Formula, System, Functional, Remark, Result
second transition state (TS2) on the pathway in which H2F3⁻ attacks Si(OSiH3)(OH)2-OSiH3 (a cluster representing SiO2) in water and breaks its Si–O bond, "3 further explicit waters, etchant at 1 mol/L, associative path; at this point: Si-O breaks and 2 H transfers", B3LYP-D4/C-PCM, -, Si-O distance (bond to the leaving group) 1.909 Å; magnitude of the imaginary frequency 69 cm-1
a-SiO2 with Si-CH3 species at an areal density of 4.1 nm⁻², "etch step (*O)2Si(CH3)2 + H2O(g) → (*O)2Si(CH3)(OH) + CH4(g) (H2O replacing CH3), at the Si that starts bonded to O at 1.64, O at 1.65, C at 1.84 and C at 1.85 Å, whose 1.85 Å bond breaks, 1.45 nm² cell", HSE06-D3(BJ)//r²SCAN+rVV10 with a ωB97M-V cluster correction, r2SCAN+rVV10 missed its lab check on barriers; may include the release of crowding strain; one patch of a glass that a learned potential made; one site of one small amorphous model, activation barrier (from the adsorbed state) 2.36 eV; transition-state energy (relative to the separated reactants) 2.03 eV; reverse barrier (from the adsorbed products) 3.48 eV